compound & case & theory & remark & isotropic hyperfine parameter a for ²⁷Al [MHz] & ²⁷Al dipolar hyperfine coupling b (A∥ = a_iso + 2b) [MHz] \\
\hline
theta-Al2O3 & V_{O}–V_{Al} complex, charge 0, spin 1/2, on the Al site with 4 O at a mean 1.77 Å and the O site with 3 Al at a mean 1.83 Å, about Cs symmetry, nucleus: Al with 6 O at 1.85 to 2.04 Å, 1.89 Å from the atom with the most spin, mean of 2 alike & DD-PBE0 on HSE06 geometries & the isotropic part lacks core polarization & -25.0 & 1.23 \\
aluminum nitride AlN & H_{i}–V_{Al} complex, charge +1, spin 3/2, about Cs symmetry, nucleus: Al with 4 N at 1.87 to 1.89 Å, 1.89 Å from the atom with the most spin, mean of 2 alike & DD-PBE0 on HSE06 geometries & a state with opposed spins is lower; the ground state is unsure; the isotropic part lacks core polarization & -9.59 & 0.30 \\